Calculated properties

crystal & space group & system & theory & remark & result \\
\hline
TiNbN2 & P2/m, monoclinic & - & LDA & - & calculated bandgap energy 0.00 eV \\
Au3In2Ag & C2/m, monoclinic & at 2 GPa & r²SCAN & - & largest Au–ligand distance in the first coordination shell 3.466 Å; ΔV/V -2.647 % \\
CoAl3 & Pm-3m, cubic & +3% uniaxial deformation along [111] & CHGNet 0.3.0 (machine-learned potential) & without LO-TO splitting & highest optical phonon frequency at Γ 359 cm-1 \\
TiSiO4 & Imm2 & - & TPSS & - & heat of formation -2.93 eV/atom \\